Simulation summary

Ta3C2 (R-3c)
functional: r2SCAN meta-GGA
net magnetic moment: 0.00 μB per atom